Calculated properties

Calculations on the (111) surface of Ru2FeAl [Fm-3m] (ending in Ru over Fe) with r2SCAN yield a work function of 4.10 eV.